crystal	space group	system	theory	remark	result
the reaction NiCp(NO)(g) + 1/2 Si2H6(g) → NiSi(s) + 4/5 CpH(g) + CO(g) + 1/10 H2(g) + NH3(g)	-	-	RPBE//rev-vdW-DF2	this method missed its lab check, putting depositions too far uphill	reaction energy (electronic) -2.67 eV; ΔG at 200 °C with each gas at 1 bar -3.48 eV; ΔG at 300 °C with each gas at 1 bar -3.67 eV; ΔG at 400 °C with each gas at 1 bar -3.87 eV
the reaction MoO2I2* → MoOI2* + O* on Mo(110) precovered with 14.3 Zn per nm²	-	1.12 nm² cell	r²SCAN+rVV10//rev-vdW-DF2	the same calculation in rev-vdW-DF2 missed its lab check on clean surfaces' barriers; DFT didn't follow the whole path	saddle-point energy with respect to the gaseous reactant -1.01 eV; coverage-induced shift of the transition-state energy from its clean-surface value, both relative to the gas phase 5.54 eV
OH-terminated α-cristobalite SiO2(101) bearing 4.9 single Si–OH groups per square nanometer	-	surface O atom (bonded to Si, and to Ta of the adsorbate; 0.1 Å above the adsorbate-free surface's top heavy atom) beside the adsorbed product of the step O-Ta(NMe2)4* + NH3 → O-Ta(NH2)(NMe2)3* + HNMe2 (earlier: Ta(NMe2)5 binds at O-H and loses NMe2 as HNMe2), at a coverage of 0.61/nm²	r²SCAN on r²SCAN+rVV10 geometries	the product may have lower forms	ground-state Bader charge of O -1.46 e; Bader charge on core-ionised O, counting the hole's positive charge -0.85 e
HfS2 (P-3m1) with P on 2.08% of the S sites (6.2×10²⁰ cm⁻³)	-	bulk layered crystal, periodic array of neutral dopants, at the undoped r2SCAN+rVV10 lattice, no spin-orbit coupling	LAK on r²SCAN+rVV10 geometries	not checked against measurements	dopant-induced shift of the lowest split conduction-band-edge level in the minority spin channel 0.000 eV; share of the minority-spin CBM spectral weight carried by the lowest split level 86 %; shift of the second-lowest minority-spin CBM-derived level upon doping 0.175 eV; minority-spin spectral weight of the second-lowest CBM sublevel 8 %
dissociation of adsorbed SiH3CH3 into adsorbed CH3 and SiH3 on the Si-terminated (111) surface of C54 TiSi2 carrying 3.7 N(CH3)2 per nm²	-	1.36 nm² surface supercell	harmonic transition-state theory on r²SCAN+rVV10//rev-vdW-DF2	the same calculation in rev-vdW-DF2 missed its lab check on clean surfaces' barriers; the layer rearranges into a higher form than its reference, and a lower one may exist	200 °C forward rate constant, log10(k/s⁻¹) -9.3; 300 °C forward rate constant, log10(k/s⁻¹) -5.9; 400 °C forward rate constant, log10(k/s⁻¹) -3.4; log10 of the site-normalized backward rate constant in s⁻¹ at unit coverages, 300 °C -0.6; decadic logarithm of the reactive sticking coefficient at 300 °C in the absence of blocking by the layer -18.5
Co monomer on Ta(110) with a quarter of the first-layer atoms replaced by Ge	-	-	r²SCAN+rVV10	this method missed its lab check on metal adatoms; the adatom is metastable, as it's lower once it enters or rearranges the surface; the clean slab's structure differs between functionals; the added element's arrangement is assumed	E_ad, free-atom reference (negative for exothermic adsorption) -4.636 eV
amorphous In-Zn-O with In:Zn = 2:1	-	In atom (bonded to 5 O; 2.51 Å from the defect) at an O vacancy (charge +2; the missing O was bonded to 3 In and 1 Zn; nearest metals Zn at 2.1 Å, In at 2.4 Å, In at 2.5 Å, In at 3.0 Å and Zn at 3.7 Å)	r²SCAN	such values missed their lab check, which had only other elements; a learned potential made the glass; includes a lasting rearrangement of the glass	¹¹⁵In quadrupolar coupling constant C_Q -388 MHz; η (EFG) 0.58
Zr diffusion along the coincidence interface of Ir(111) with O-terminated α-quartz SiO2(0001)	-	matched at 13:4 surface cells, rotated by 13.9°, SiO2 strained by -0.4% and -0.4%	r²SCAN	this method missed its lab check; an idealized interface; metastable, as the host can rebuild around the defect; the defect probably lies lower away from the interface	energy of the segregated solute minus that at its most stable site in bulk Ir -3.80 eV
substitutional Co on a Si site at the C54 TiSi2(001)/bilayer graphene coincidence interface	-	most stable site, one solute atom per 0.59 nm², matched at 1:4 surface cells, rotated by 0.1°, graphene strained by -2.8% and -3.4%, with a the shortest axis and c the longest	r²SCAN+rVV10	an idealized interface, with no sites tried inside the graphene	closest Co-Si separation at the solute atom 2.22 Å; closest Co-Ti separation at the solute atom 2.76 Å; q_Bader of the Co solute -0.69 e; local magnetic moment of the Co solute from Hirshfeld analysis 0.00 μ_B; volume of the Voronoi polyhedron around the Co solute 14.2 Å³
fluorinated monoclinic HfO2(-111), with 18.3 F per nm²	-	one impact of a neutral 5 eV Cl atom, incident along the normal, aimed at a point 0.1 Å from the highest Hf atom, on a line that passes 0.54 Å from F 1.8 Å above the top and 0.10 Å from Hf at the top, slab at 0 K, depths below the host's highest atom, negative above it	r²SCAN molecular dynamics	the total energy wasn't well conserved; one trajectory, not a mean	E_kin,proj(t = 1.3 fs) 5.05 eV; E_kin,proj(t = 13.3 fs) 5.07 eV; E_kin,proj(t = 25.4 fs) 4.48 eV; E_kin,proj(t = 35.6 fs) 2.08 eV; E_kin,proj(t = 42.8 fs) 1.02 eV; E_kin,proj(t = 72 fs) 0.93 eV
acid hydrolysis of the Cd–Te bond in the CdTe cluster model Cd(OH)(H2O)2-TeH by aqueous H3O⁺	-	hydrolysis reaction, 3 additional explicit waters, etchant concentration 1 mol/L	r²SCAN-D4/SMD//B3LYP-D4	this method missed its lab check; the metal has fewer neighbors than in many solids, so may react far more easily than its film; the metal may hold too few waters; ωB97M-V's barriers on metals are below measured ones	effective activation Gibbs energy at 25 °C (maximum rise above the lowest preceding minimum, reactants included) 52.2 kJ/mol; base-10 logarithm of the per-bond Eyring rate in s⁻¹ at 25 °C and an etchant concentration of 1 mol L⁻¹ 3.7
wurtzite Al0.67Sc0.33N(0001) film sandwiched between two Mo(110) electrodes under short-circuit boundary conditions	-	8 cation planes thick, ordered alloy with zigzag chains of the rarer cation, bcc Mo strained to fit the film, single domain, with 1/3 O added for each outermost cation at its top interface, polarized away from the top interface, planes counted from the interface that the polarization points away from	r²SCAN+rVV10	not checked against measurements; an interface reacted	DOS at the Fermi level in cation layer 7 0.011 per eV per cation; DOS at the Fermi level in cation layer 8 0.052 per eV per cation
Ga interstitial in a-Ru46W28N26	-	inserted into the largest voids, then relaxed, average over sites	r²SCAN	this method missed its lab check; a learned potential made the glass; the glass settled further at some sites; an estimate, as the glass settled further at some sites; single hops understate the barrier to diffusion	solution energy at the transition state of the lowest-barrier hop (bulk Ga reference) 1.26 eV
silicon (Si)	-	substitutional Zn impurity next to a substitutional Zn impurity, overall spin moment 1 μB when the defect charge is -1, 0 μB when it is -2	HSE	-	ΔQ (-1/-2) 0.95 amu^½ Å; max. atomic displacement, -1/-2 0.05 Å
ordered Hf0.5Zr0.5O2	Pc	substitutional C on the O site next to substitutional La on the Zr site, polar orthorhombic phase, Hf and Zr in alternate (001) planes, charge 0, spin 1/2, on the O site with 1 Hf and 2 Zr at a mean 2.11 Å, about C1 symmetry, nucleus: O with 2 Hf at 2.15 to 2.18 Å and 2 Zr at 2.15 to 2.36 Å, 2.55 Å from the atom with the most spin	HSE	-	¹⁷O principal hyperfine coupling constant (smallest in magnitude) -13.8 MHz; intermediate-magnitude principal value of the ¹⁷O hyperfine tensor -14.0 MHz; largest-magnitude principal value of the ¹⁷O hyperfine tensor -28.9 MHz; core-polarisation term of the isotropic ¹⁷O HFCC 3.77 MHz
CH3F(ads) → CH3(ads) + F(ads) on Al-terminated D023-ZrAl3(110)	-	-	r²SCAN+rVV10//rev-vdW-DF2	the same calculation in rev-vdW-DF2 missed its lab check	activation energy (E_a) relative to the adsorbed reactant state 0.51 eV; saddle-point energy with respect to the gaseous reactant 0.17 eV
(10-10) surface of β-phase Si3N4, originally clean, then O-substituted (2 N replaced by 3 O, 0.8 per nm²)	-	recoil ejection of O from the surface, outermost O atom with 2 O-Si bonds to the surface, recoil along the outward surface normal, 1.32 nm² cell, 0 K	HSE06 on r²SCAN geometries	not checked against measurements	energy cost of removing a neutral oxygen atom with all atomic positions fixed 8.27 eV
near-interface oxygen vacancy in the HfO2/In-terminated InP(001) stack	-	3.3 Å into the amorphous HfO2 from interface 1, the upper cation-terminated (001) face of InP against HfO2, at a site bonded to 4 Hf	HISS	one site in one model; not converged with the cell's size; a lower structure may be missing; the same calculation in HSE06 missed its lab check	spacing of the (q/q−1) and (q+1/q) charge transition levels, U_eff = ε(q/q−1) − ε(q+1/q), at q = +1 -2.85 eV
interstitial O defect in the near-interface region of an Al2O3/4H-SiC(0001) stack	-	5.2 Å into a-Al2O3 from interface 2 (C-face 4H-SiC(000-1)/Al2O3), coordinated by 2 Al in charge state 0, by 3 Al in charge state -2	HISS	one site in one model; the defect moves or rebonds away from this site; its depth differs with its charge; the same calculation in HSE06 missed its lab check	spacing of the (q/q−1) and (q+1/q) charge transition levels, U_eff = ε(q/q−1) − ε(q+1/q), at q = -1 -1.86 eV
α-germanium selenide	-	substitutional Sc on the Ge site	DD-RSH-CAM	less sure for a partly filled d or f shell; a charge may not be stable; this method missed its lab check	transition level ε(+/0) measured from the VBM 1.23 eV; transition level ε(+/0) measured down from the CBM 0.07 eV; transition level ε(0/-) measured from the VBM 1.29 eV; transition level ε(0/-) measured down from the CBM 0.02 eV
Hf(CH3O)(MeCp)2(CH3) adsorbed on Hf/N-terminated HfN(100)	-	-	r²SCAN+rVV10//rev-vdW-DF2	the same calculation in rev-vdW-DF2 missed its lab check	adsorption energy E_ads (negative = bound) -2.85 eV; formation energy ΔE_f with respect to solid hafnium and gaseous CH4, H2O and H2 9.94 eV
hydroxylated wurtzite ZnO(0001), with 5.6 bridging OH per nm²	-	surface Zn atom (bonded to 3 O, and to Cl of the adsorbate; 1.3 Å below the adsorbate-free surface's top heavy atom; one of 2 alike) beside reacted TaCl5 (split into Cl4Ta (on O and Zn) and Cl (on Zn)), coverage 0.92 per nm²	r²SCAN ΔSCF on r²SCAN+rVV10 geometries	its lab check passed, but had no case like this; the slab has an unscreened polarization field; the slab's own field lowers the top's lines by roughly 0.2 eV against the substrate's; other products may be lower	Zn 2p3/2 core-level shift with respect to the substrate line 0.27 eV; Zn 2p3/2 core-level shift excluding final-state screening, relative to the same line of the substrate 0.25 eV
disilicon dinitride oxide (Si2N2O)	-	primary knock-on nitrogen atom, sinoite, lattice axes ordered c < b < a, site with 3 bonds to Si, 200-atom cell, 0 K, primary knock-on directed roughly 3° off [010], 26° from the nearest bond direction, line passing 0.6 Å from the N atom 2.8 Å ahead, single MD trajectory, recoil energy 27.1 eV	PBEsol on r²SCAN geometries	not checked against measurements	excess energy of the relaxed damaged cell over the undamaged cell 6.69 eV
the reaction Ru(Me-amd)2(CO)2* → Ru(CH3NC(CH3)NCH2)(Me-amd)(CO)2* + H* on Ru(0001) precovered with 10.1 H per nm²	-	1.59 nm² cell, Me-amd: N,N'-dimethylacetamidinate	optB88-vdW//rev-vdW-DF2	the same calculation in rev-vdW-DF2 missed its lab check on clean surfaces' barriers; a stray imaginary mode, so a lower structure may lie near; the search may have missed a lower arrangement of the layer	activation energy (E_a) relative to the adsorbed reactant state 0.72 eV; saddle-point energy with respect to the gaseous reactant -2.85 eV